{"compound": "Hf(NH)I3(ads) → HfNI3(ads) + H(ads) on HfN(100) with mixed Hf/N termination", "method": "RPBE//rev-vdW-DF2", "remark": "this method puts whole depositions too far uphill", "reaction energy at infinite separation of the adsorbed species [eV]": 0.23}
{"compound": "Ta4N3", "space_group": "I4/mmm", "system": "Pd on N's site, vacancy-ordered rock-salt structure, the lowest of the inequivalent sites", "method": "PBEsol on r2SCAN geometries", "remark": "not checked against measurements", "defect formation energy of dissolved Pd, chemical potentials set by bulk Pd and N2 [eV]": 7.18}